DFT results

r²SCAN run on Zn₂ScGe₃ in #156 finished: energy of formation = -0.28 eV/atom